Crystal  Symmetry  System  Theory  Remark  Substitution energy [eV]
NiTa2O6  P42/mnm  Mo substituting for Ni, 1 in 4  optPBE-vdW  doubtful: it includes the strain energy of another functional's geometry  -0.80